Computed values

crystal	symmetry	method	result
MoRh2Al	P4/mmm	DFT-PBEsol	Hill shear modulus 142.9 GPa; E_Hill 360.6 GPa; second-order elastic constant C11 476.5 GPa; second-order elastic constant C12 101.7 GPa; second-order elastic constant C13 187.6 GPa; second-order elastic constant C33 363.9 GPa
Sc2Ti2O7	C2/m	PET-OMAD-S (machine-learned potential)	Hill shear modulus 46.34 GPa; E_Hill 125.0 GPa; maximum zone-centre vibrational frequency of the computational cell 866.8 cm-1; ν_H 0.349; v_L (polycrystal) 7.584 km/s; transverse sound velocity v_t of the polycrystalline aggregate 3.656 km/s